Calculated properties

With r²SCAN+rVV10, we obtain for a slab model of the orthorhombic Pca21 HfO$_{2}$ (111) surface (free-standing, 5 cation layers) (polar c axis, OH⁻ groups added to the positive face and H⁺ ions to the negative face, 1 of each per 45 Å² surface cell) (remark: not checked against measurements; sensitive to the arrangement of H; the k-mesh can miss a band edge) an electron affinity (from the bulk band edge, polarization's positive face) of 2.03 eV and an electron affinity (from the bulk band edge, polarization's negative face) of 1.55 eV.
With one-shot HSE06 on r²SCAN+rVV10 orbitals and geometries, we obtain for a t-ZrO$_{2}$ (110) slab in vacuum (P42/nmc, 7 cation layers) (Miller indices referred to a 3.6 × 3.6 × 5.2 Å cell, clean surface) (remark: not checked against measurements; it may have no barrier to the lower form; only metastable; the k-mesh can miss a band edge) an electron affinity (from the bulk band edge, mean of both faces) of 3.04 eV.